Simulation summary

Compound & Symmetry & System & Functional & Remark & Fault energy [mJ/m²] \\
\hline
SiC & P63mc & single Shockley stacking fault (3,1) on (0001), 4H polytype, Zhdanov numbers counted towards the Si face, under 2% tensile biaxial strain in the plane & r²SCAN & not checked against measurements & 14.0 \\